First-principles data

With DFT (r2SCAN), we obtain for BaSbO2Cl (Cmcm) a m*_DOS,e of 1.61 m_e, a m*e along the lightest axis of 0.53 m_e, a largest principal value of the conduction-band effective mass tensor of 2.14 m_e, a splitting between the lowest and next conduction bands at the conduction band minimum of 1.17 eV, a m*_DOS,h of 6.00 m_e and a lowest hole effective mass in any crystal direction of 1.96 m_e. With DFT (r2SCAN), we obtain for MoBeO4 (I-4) an optical permittivity ε_opt of 2.52, a frequency of the softest optical mode at the Brillouin-zone center of 41 cm-1 and a highest zone-centre phonon wavenumber with the longitudinal-optical (LO) correction of 1052 cm-1. With r2SCAN+rVV10, for the best-conducting or the mean polarisation, we obtain for AcSbO (P4/nmm) (remark: above a zero of ε1 at 3.65 eV that is too damped to count) an energy ħω_pl of the lowest plasma resonance (highest-conductivity or mean polarisation) of 11.18 eV. Calculations on Ti2NH (P21/m) with DFT-PBEsol yield an enthalpy of formation of -1.3 eV per atom. Calculations on GaK3P2 (Ibam) (temperature: 300) with Boltzmann equation in PET-OMAD (on a structure that the potential relaxed and DFT didn't) yield a Λ at κ_cum/κL = 0.5 (MLP-based phonon BTE, 300 K) of 7.0 nm. With r2SCAN+U, we obtain for CoAgBaF6 (F-43m) (remark: without LO-TO splitting) an ω_max(Γ) of 589 cm-1. Calculations on cubic HgF2 with DFT (r2SCAN) yield a density ρ of 9.28 g cm⁻³ and a cohesive energy (E_coh) of 2.35 eV per atom. Experiment gives it a cohesive energy of 2.25 eV per atom (heats of formation). With r2SCAN+rVV10, we obtain for ThSbN (I4/mmm) a bandwidth of hyperbolic dispersion of 1.70 eV, a chroma √(a*² + b*²) of 20, a CIE L* of 69, a colour coordinate a* of 19, a CIE b* of 5 and a lowest principal plasma energy of 1.17 eV.